Simulation summary

formula, case, functional, remark, result
"Si(111), with one CH3 on each top Si atom", "recoil ejection of Si(CH3) from the surface, recoil group: whole Si(CH3), direction: outward normal, Si-Si bonds to surface: 3, depth of group's Si below highest atom: 2.30 Å, cell: 1.15 nm², temperature: 0 K", r²SCAN, this method missed its lab check on differences between elements' cohesive energies, rigid separation energy of neutral Si(CH3) from the surface (no atoms relaxed) 6.65 eV
β-Si3N4(0001) with 6.0 Cl and 6.0 NH per nm², "recoil ejection of H from the surface, outward normal impulse on the hydrogen atom, bound to 1 surface nitrogen atom and recessed 1.01 Å from the highest atom, 1.50 nm² simulation cell at 0 K", PBEsol on r2SCAN geometries, not checked against measurements, ΔE for removal of neutral H to infinity (all atoms frozen) 5.11 eV
H-passivated Si0.5Ge0.5(100)-2×1 (one H on every dimer atom) after an uptake of 1.6 HF/nm², "recoil ejection of SiF2 from the surface, kick along the outward normal to the group SiF2 as a whole, which has 1 Si-Si and 1 Si-Ge bonds to the surface and whose Si lies 1.45 Å below the highest atom, 1.22 nm² cell at 0 K", RPBE on r2SCAN geometries, not checked against measurements, rigid separation energy of neutral SiF2 from the surface (no atoms relaxed) 2.60 eV
clean (-111) surface of monoclinic HfO2, "recoil ejection of Hf from the surface, Hf bonded to 6 O atoms of the slab and 0.91 Å lower than the highest atom, initial velocity along the outward normal, 1.31 nm² supercell, T = 0 K", PBEsol on r2SCAN geometries, not checked against measurements, ΔE for removal of neutral Hf to infinity (all atoms frozen) 24.70 eV
α-cristobalite SiO2(101) with 4.9 F per nm², "recoil ejection of O from the surface, kick along the outward normal to the O atom, which has 2 O-Si bonds to the surface and lies 1.42 Å below the highest atom, 1.63 nm² cell at 0 K", RPBE on r2SCAN geometries, not checked against measurements, ΔE for removal of neutral O to infinity (all atoms frozen) 8.74 eV
"fluorinated α-Al2O3(0001), with 5.1 terminal F and 5.1 bridging F per nm²", "recoil ejection of F from the surface, outermost F coordinated to 1 Al of the surface, kicked straight out along the normal, lateral cell area 1.37 nm², 0 K", r²SCAN, not checked against measurements, ΔE for removal of neutral F to infinity (all atoms frozen) 6.98 eV